Calculated properties

PBEsol gives a (10-10) surface slab of PbSnS2 (about 8 Å thick ({211} on the underlying cubic axes), with Zn for the outermost Pb) an ionization energy of 4.80 eV.
r²SCAN+D3(BJ) gives an isolated sheet of Al3B5N5P3 (Cm) (1 layer) (remark: doubtful) an ionization energy of 4.92 eV.
r2SCAN predicts that the (311) surface of Li2O (Fm-3m) (9.7 Å film) has an ionization energy of 4.29 eV.
PBEsol predicts that a (11-20)-oriented 2H-AlP surface (15.4 Å film) has an ionization energy of 5.71 eV.
HSE06 gives an isolated sheet of Pb2Bi2S5 (P-3m1) (2 layers) an ionization energy of 6.45 eV.
r²SCAN+rVV10 predicts that the (11-20) surface of BaLaNO (R3m) (11.3 Å film) has an ionization energy of 2.19 eV.
r2SCAN gives a (100)-oriented Al3PAs2 surface (C2) (17.8 Å film) an ionization energy of 5.68 eV.
HSE06 gives a (010)-oriented In2GaP2As surface (Cm) (6.1 Å film) an ionization energy of 5.53 eV.
PBEsol predicts that an isolated sheet of B2S2O9 has an ionization energy of 9.47 eV.
r2SCAN gives the (100) surface of ScIn4N5 (I4/m) (10.9 Å film) an ionization energy of 4.39 eV.
MS-B86bl predicts that a (010)-oriented Na4TlI5 surface (Immm) (6.6 Å film) has an ionization energy of 5.76 eV.
LDA predicts that a (100)-oriented RbCaSb surface (P4/nmm) (13.3 Å film) has an ionization energy of 3.15 eV.
r²SCAN+SOC gives the (11-20) surface of SrCaNF (R3m) (9.0 Å film) an ionization energy of 2.61 eV.
LDA gives the Cl_S defect in a sheet of SrS2O6 (25% Cl) (remark: doubtful) an ionization energy of 6.40 eV.
PBEsol gives a (11-20)-oriented RbKZn2P2 surface (P-3m1) (6.1 Å film) an ionization energy of 3.90 eV.
HSE06 predicts that a (001) surface slab of YScSb2 (about 8 Å thick ({110} on the underlying cubic axes), with P for the outermost Sb) has an ionization energy of 3.66 eV.